Calculated properties

Crystal	Symmetry	System	Functional	Remark	Result	measured
NiSi2	Fm-3m	(110) surface, 17.3 Å film	r²SCAN	-	work function 4.69 eV	NiSi2 (Fm-3m): work function 5.03 eV
YCrO4	I41/a	(001) surface, 5.6 Å film	SevenNet-0 (machine-learned potential)	-	E_surf 0.51 J m-2	-
SnMoS4	-	sheet	GGA-PBEsol	-	lattice constant a 3.277 Å; unit-cell edge length b 6.211 Å; distance between the outermost atomic planes 3.117 Å	-
Sn2Si3Ge5	Cm	-	PET-OMat-S (machine-learned potential)	-	Debye temperature derived from elastic moduli 329.2 K	-
GaAlAsSb	P3m1	-	LDA	-	calculated energy separation between the highest filled and lowest empty states 0.000 eV	-
NiAsSe3	C2/m	-	GGA-PBE	-	D(E) averaged from about 0.4 eV below to about 0.4 eV above EF 0.576 states/eV per atom	-
Na2ZnHgAs2	P-4m2	-	r²SCAN+SOC	doubtful: it includes the strain energy of another functional's geometry	ΔE_mix vs. P4/nmm NaZnAs and P4/nmm NaHgAs 28.86 meV/atom	-
AlTaTe4	P2/m	two-dimensional structure, 2 layers	PBE+D3(BJ)	doubtful: the k-mesh, or the interpolation on it, may be too coarse	D(E) averaged from about 0.2 eV below to about 0.2 eV above EF 0.265 states/eV per atom	-